DFT results

vacuum-separated Hf0.5Zr0.5O2 (101) slab containing 6 cation planes and constructed from the tetragonal structure (space group P42/nmc), indexed on a 3.6 × 3.6 × 5.2 Å cell, Hf and Zr in alternate planes, bare, doped with 1 N for O and 1 F for O per 45 Å² cell, dopants in the outermost cation layer by PBEsol on r2SCAN+rVV10 geometries (remark: not checked against measurements; the doped film is only metastable) → solution energy of N taking up HF and NH3 and giving off H2O 0.903 eV per N, change in E_vac(dopant side) − E_vac(far side) due to doping -0.21 eV